DFT results

| Formula | Space group | System | Method | γ_surf [J m-2] |
|---|---|---|---|---|
| InHg₈ | C2/m | (010) facet | r²SCAN+rVV10 | 0.51 |
| AlGaMn | Amm2 | (011) facet | r2SCAN meta-GGA | 1.50 |
| AlZr₃O | Pm-3m | (211) facet | r2SCAN meta-GGA | 1.51 |
| Ni₂Fe₃ | P4/mmm | (105) facet | r2SCAN meta-GGA | 2.36 |